Simulation summary

Bi2Al4O9 (space group Pbam)
functional: r²SCAN+rVV10
binding energy of the lowest exciton with the ions' screening: 0.1334 eV
radius of the lowest exciton with the ions' screening: 5.3 Å
share by which the ions weaken the binding of the lowest exciton, be it direct or indirect: 67 %
phonon energy under which nine tenths of the ions' screening lies: 104 meV